Computed values

LAK on r2SCAN geometries predicts that an O atom (bonded to 4 In; 2.75 Å from the defect) at an O vacancy holding one H (charge +1; as H on metal; the missing O was bonded to 3 In and 1 Ga; nearest metals In at 2.0 Å, Ga at 2.0 Å, In at 2.7 Å, In at 3.3 Å and Ga at 3.6 Å) in amorphous In-Ga-Zn oxide (In:Ga:Zn = 2:1:1) (remark: such values missed their lab check; a learned potential made the glass; the sign means little, as η is near 1) has a C_Q(¹⁷O) of 1.68 MHz.
r2SCAN meta-GGA predicts that Cl trapped at a vacancy of N in TaN [P$\bar{6}$2m] (Cl with 5 Ta and 4 N neighbors) (remark: not checked against measurements; the small cell strains the interstitial, raising its energy) has an interstitial Cl–vacancy binding energy without zero-point correction (positive = attractive) of 3.60 eV and a ZPE-corrected binding energy of interstitial chlorine to the vacancy (positive for attraction) of 3.60 eV.
r2SCAN meta-GGA predicts that Ti at the Σ7 (111) twist grain boundary in fcc Cu (one solute atom per 1.16 nm²) (remark: only its sign was checked against measurements) has a Rice-Wang ΔW$_{sep}$ per solute, no solute migration to a better surface site after cleavage (< 0 embrittling) of 0.43 eV and a change in ideal work of separation per area, solute remaining where cleavage leaves it of 0.06 J/m2.
DFT-LDA predicts that t-phase Hf$_{0.5}$Zr$_{0.5}$O$_{2}$ (space group P42/nmc) with 9.38 cation% Ce (zero external stress, random alloy modelled by one Zr$_{15}$Hf$_{14}$Ce$_{3}$O$_{64}$ SQS) has a smallest pseudocubic lattice constant of 5.049 angstrom, a length of the middle pseudocubic axis of 5.065 angstrom and a longest edge of the pseudocubic cell of 5.115 angstrom.
ωB97X-D3(BJ) predicts that gaseous MoClBr3⁻ (quartet, anion of: tribromochloromolybdenum) has a largest ∠Br–Mo–Cl of 113 deg.
ωB97M-V//r2SCAN+rVV10 gives the reaction N-H* + HfCl4 → N-HfCl3* + HCl (first ligand exchange) on α-cristobalite SiO$_{2}$(101) at a coverage of 4.9 NH$_{2}$ nm⁻² (slab model with a 1.63 nm² lateral cell) (remark: r2SCAN+rVV10 missed its lab check on barriers; the surface is metastable, as it has a lower form) an activation energy from the adsorbed state of 1.32 eV, an E$_{TS}$ − E(separated reactants) of -0.52 eV, an E$_{a}$,rev (from adsorbed products) of 0.19 eV and an overall barrier height, largest energy difference between any state and a later, higher one, counting desorption of 1.41 eV.
r2SCAN+rVV10 predicts that the 3-cation-layer free-standing (0001) slab of hexagonal wurtzite AlN (P63mc) (2×2 surface unit cell, area 33 Å², 3 F⁻ added to the positively charged face and an equal number of H⁺ to the negatively charged face) (remark: not checked against measurements) has a surface excess stress parallel to the cell edge of length 6.20 Å (positive values indicate tension) of 0.25 N/m, an in-plane surface stress normal to the 6.20 Å lattice vector (positive = tensile) of 1.13 N/m and a shear surface stress along the 6.20 Å cell edge (absolute value) of 0.77 N/m.
r2SCAN meta-GGA predicts that a-In-Ga-O (In:Ga = 3:1) containing an O_i defect (charge -2, as an oxide ion, with O bonded to In at 2.04 Å, In at 2.07 Å, In at 2.15 Å) (remark: a learned potential made the glass) has a highest harmonic LVM wavenumber of the defect in a rigid host of 597 cm^-1 and a net atomic charge of that O from Bader analysis of -1.29 e.
HSE06 hybrid DFT predicts that w-AlN with 12.5% O on the anion sublattice and 4.17% compensating vacancies on the cation sublattice (Al$_{46}$N$_{42}$O$_{6}$ supercell, cell shape and volume relaxed to zero stress) has a static dielectric constant perpendicular to c at fixed strain of 7.32 and a c-axis static dielectric constant, strain-clamped of 9.84.
HSE06 on r2SCAN geometries predicts that amorphous Y$_{2}$O$_{3}$ with one added Al atom (charge state +3, E$_{F}$ at midgap, averaged over the lowest-energy site of each cell) (remark: not checked against measurements; a learned potential made the glass; the glass settled further in some cells) has an insertion energy relative to an isolated Al atom of -7.56 eV.
HSE06-D3(BJ)//r2SCAN+rVV10 gives the reaction [C7H5O2]* + MoCl5 → Cl* + [C7H5O2]MoCl4 at a full inhibitor layer of benzoic acid (bound by PhCOOH + NH2* → C7H5O2* + NH3; 4.3 per nm²), less one molecule per cell, on amorphous Si$_{3}$N$_{4}$ surface with 4.3 NH$_{2}$ nm⁻² and 4.3 NH nm⁻² (1.16 nm² of surface per supercell) (remark: not checked against measurements; its edge-sharing tetrahedra may be unusually reactive; its electronic state is in doubt; one patch of a glass that a learned potential made; the slab has a lower form) an activation barrier from the adsorbed state of 2.17 eV.
HSE06 on r2SCAN geometries predicts that a Zn atom (bonded to 5 O at 2.00 to 2.29 Å) in non-crystalline In-Zn oxide of metal composition In:Zn = 1:5 (quenched structure 2, no defects) (remark: such values missed their lab check; a learned potential made the glass) has a nuclear quadrupole coupling constant C_Q of ⁶⁷Zn of 14.6 MHz.
rev-vdW-DF2 predicts that the formation of Al(CH$_{3}$CH(CH$_{2}$)CH$_{3}$)2Cl* and CoCl* from Al(CH$_{3}$CH(CH$_{2}$)CH$_{3}$)2* and CoCl$_{2}$* on the Al/Co termination of CoAl(110) (remark: this method puts whole depositions too far uphill; the program warned about an electronic state) has a reaction energy relative to isolated adsorbed species, without coadsorbate interactions of -0.23 eV.
ωB97M-V//r2SCAN+rVV10 gives the reaction Zn* + F* + Hacac(g) → Zn(acac)* + HF(g) at a top Zn atom (originally bonded to 4 F and 1 O) on fluorinated w-ZnO(10$\bar{1}$0) (11.9 F/nm²) (periodic surface cell, 1.34 nm² in area) (remark: not checked against measurements; the surface is metastable, as it has a lower form) a ΔE of ligand uptake of -0.85 eV.
r2SCAN+rVV10 predicts that H2 adsorbed on clean TiC (100) facet (1.21 nm² of surface per supercell) has an adsorption-induced change in cell dipole moment, positive with the positive end outward of 0.08 e Å, an adsorption-induced change in work function, ΔW of -0.12 eV, a zero-point vibrational energy correction to E$_{ads}$ of 0.11 eV and a harmonic-limit adsorption entropy at 250 °C, 1 bar of -99 J/(mol K).
r2SCAN meta-GGA predicts that an O vacancy near the SiO$_{2}$/4H-SiC(1$\bar{1}$00) interface (within a-SiO$_{2}$, 0.3 Å beyond interface 2, first shell of 2 Si) (remark: one site in one model; one charge is only metastable; the same calculation in HSE06 missed its lab check) has a +2/+1 CTL referenced to the 4H-SiC VBM of -0.15 eV, a +2/0 CTL referenced to the 4H-SiC VBM of -0.17 eV and a +1/0 CTL referenced to the 4H-SiC VBM of -0.18 eV.
r2SCAN meta-GGA predicts that an O atom (of a hydroxyl; neighbours In at 2.10 Å (which has 5 O), In at 2.10 Å (6 O); H at 0.990 Å; 0.99 Å from the defect) at interstitial H (charge +1; as a hydroxyl; nearest metals Ga at 2.5 Å, In at 2.7 Å, In at 2.7 Å, In at 2.8 Å and Zn at 3.1 Å) in underdense amorphous InGaZnO$_{4}$ of density 5.53 g/cm³ (remark: not checked against measurements; a learned potential made the glass; without the cell's charged background, about 0.2 eV higher per unit of positive charge; with the core hole its sign may differ) has an initial-state O 1s core-level binding energy shift relative to the O average in the defect-free film of 0.33 eV and a defect-induced initial-state shift in the O 1s binding energy of the same atom of 0.37 eV.
ωB97X-D3(BJ) gives the transition state of the gas-phase oxidative addition IrCl(CO)2 + H2O → IrH(OH)Cl(CO)2 (singlet path) an interatomic distance R(O-H) of the cleaving bond of 1.51 angstrom, a Mayer bond index of the breaking O···H bond of 0.29, a distance between the Ir and O atoms of the bond being made of 2.02 angstrom, a Mayer bond order (MBO) of the Ir–O bond being formed of 0.67, a distance between the Ir and H atoms of the bond being made of 1.60 angstrom and a Mayer bond order (MBO) of the Ir–H bond being formed of 0.71.
r2SCAN meta-GGA predicts that P substituting for Si at the Σ9 (221)[1-10] symmetric tilt grain boundary in fluorite CoSi2 (one solute atom per 1.27 nm²) (remark: not checked against measurements) has a solute-induced change in the work of separation per solute atom in the Rice-Wang model, lowest-energy site on either fracture surface (negative = embrittling) of -0.49 eV, a W$_{sep}$(segregated) − W$_{sep}$(clean), solute at the lowest-energy site on either fracture surface of -0.06 J/m2 and an E(solute at its most stable site on either fracture surface) − E(solute substituted in bulk CoSi$_{2}$) of -0.83 eV.
HISS gives a trivalent silicon defect (bonded to two Si and one O) capped with Cl near the (001) Si/HfO$_{2}$ interface (0.5 Å inside the Si from interface 1, where its top (001) surface meets HfO$_{2}$) (remark: one site in one model; the site was built around H, so may be tight; a lower structure may be missing; the passivant also bonds to other atoms; not checked against measurements) a binding energy of Cl relative to a free Cl atom (positive if bound), charge state 0 before and after binding of 3.87 eV, an E$_{bind}$ (isolated Cl atom reference, E$_{F}$ = E$_{VBM}$(Si), > 0 if bound) of 3.44 eV, a binding energy referenced to a single Cl atom in vacuum (Fermi level midway between the Si VBM and CBM, positive for exothermic binding) of 3.87 eV and a binding energy E$_{b}$ with respect to a free Cl atom (E$_{F}$ at the Si CBM, E$_{b}$ > 0 if bound) of 3.82 eV.
rev-vdW-DF2 gives CCHCHC adsorbed on Co(0001) a shortest C–Co bond length between adsorbate and surface of 1.83 angstrom, a longest C-C bond length in the adsorbate of 1.46 angstrom and a d(C–H) in the adsorbate of 1.09 angstrom.
r2SCAN meta-GGA predicts that a free-standing 1.11 nm thick (111) film of Ir [Fm$\bar{3}$m] (thickness: 5 atomic layers, adsorbate: F (ordered, top side only), coverage: 7.8 atoms/nm²) has a z(F) − z(highest film atom) of 1.93 angstrom and a shortest F(ads)–Ir interatomic distance of 1.93 angstrom.
RPBE on rescaled r2SCAN geometries gives a free-standing 1.21 nm diameter [2-1-10] nanowire of Ru [P6$_{3}$/mmc] (23 atoms per period) (remark: functionals differ widely on its moments; its moments gain little, and may vanish with more k-points) a maximum atomic magnetic moment of 0.00 Bohr magnetons.
harmonic transition-state theory on RPBE//rev-vdW-DF2 predicts that the splitting of surface-bound SiI$_{2}$N(C(CH$_{3}$)(NCH$_{3}$))(CH$_{3}$) into surface-bound SiIN(C(CH$_{3}$)(NCH$_{3}$))(CH$_{3}$) and one iodine adatom on the CsCl-type RuSi(110) face terminated by both ruthenium and silicon (remark: the saddle has no imaginary mode on a rigid slab) has a log10 of the forward rate constant in s⁻¹ at 200 °C of 8.7, a log10 of the forward rate constant in s⁻¹ at 300 °C of 9.3, a log10 of the forward rate constant in s⁻¹ at 400 °C of 9.8 and a 300 °C reverse rate constant per site at unit coverages, log10(k/s⁻¹) of 4.4.
r2SCAN-D4//ωB97X-D3(BJ) gives the gas-phase DI process e⁻ + Ru(CO)$_{5}$ → 2e⁻ + Ru(CO)$_{4}$⁺ + CO (remark: not checked against measurements) a thermochemical threshold E$_{th}$(0 K) of 9.21 eV.
r2SCAN meta-GGA gives ZnO:Nb (P6₃mc) with [Nb] = 8.8×10²⁰ cm⁻³ (2.08% of Zn sites) (periodic array of neutral dopants, at the undoped r2SCAN lattice, site symmetry m, no spin-orbit coupling) (remark: the same calculation in HSE06 missed its lab check; another form is close in energy, and other methods may prefer it) a computed doped-minus-undoped band gap difference using the host-like band edges of -0.025 eV.
r2SCAN+rVV10 predicts that the reaction Hf* + 4 F* + 2 Hacnac(g) → Hf vacancy + HfF2(acnac)2(g) + 2 HF(g) (acnac = 4-iminopent-2-en-2-olate) at a top Hf atom (originally bonded to 6 F) on HfF$_{4}$(100) (periodic surface cell, 1.52 nm² in area) (remark: this method missed its lab check on which materials etch) has an overall energy of reaction per atom etched of 3.39 eV.
r2SCAN + Landauer transport predicts that the CsCl-type NiAl(110) / 4 atomic planes of Mo2N (fcc metal with ordered N in half of its octahedral holes)(001) / CsCl-type NiAl(110) junction (films in order from the bottom, supercell of 3/2/3 surface cells, strained ≤ 3.2% to match, close-packed rows of each film at 11° then 11° to those of the film below) (remark: this method missed its lab check on sharp joins of pure metals; an idealized interface) has a resistance–area product (RA) of 3.28 fΩ m², an average reflection probability R of 77.0 % and an area-normalised Landauer conductance, G/A of 0.2350 ×10¹⁵ S/m².
rev-vdW-DF2 gives Rh(cod)Cp adsorbed on Rh(211) (cod: 1,5-cyclooctadiene) (remark: this method missed its lab check on binding energies) an adsorption Gibbs free energy ΔG$_{ads}$(T, p) at T = 200 °C and p = 10 Pa, harmonic approximation of -1.80 eV, an adsorption Gibbs free energy ΔG$_{ads}$(T, p) at T = 300 °C and p = 10 Pa, harmonic approximation of -1.50 eV and an adsorption Gibbs free energy ΔG$_{ads}$(T, p) at T = 400 °C and p = 10 Pa, harmonic approximation of -1.19 eV.
r2SCAN meta-GGA predicts that a Zn atom (bonded to 3 O; 3.77 Å from the defect) at interstitial H (charge -1; as H on metal; nearest metals Zn at 1.6 Å, Zn at 2.0 Å, Ga at 2.5 Å, In at 3.2 Å and In at 3.2 Å) in amorphous In-Ga-Zn oxide (In:Ga:Zn = 4:2:3) (remark: such values missed their lab check; a learned potential made the glass; usually not the lowest form at this charge) has a nuclear quadrupole coupling constant C_Q of ⁶⁷Zn of 50.9 MHz and an asymmetry η$_{Q}$ of the quadrupole coupling tensor of 0.80.
PBEsol + defect scattering theory predicts that Zr on Ni's site in NiSi [Pnma] (remark: not checked against measurements) has an isotropic average of the dilute-limit defect resistivity per at.% of 44.9 μΩ cm per at.%.
r2SCAN meta-GGA gives N on O's site in amorphous In-Ga-Zn oxide (In:Ga:Zn = 1:1:4) (at an O site originally bonded to Zn at 1.91 Å, Zn at 1.95 Å, Zn at 1.96 Å, In at 2.18 Å) (remark: a learned potential made the glass; not checked against measurements, and a related check on crystals missed; the RPA puts such levels lower in energy; one site in one model; in a larger cell the conduction band may take its electrons) a transition level ε(+/-) measured down from the CBM of 0.58 eV.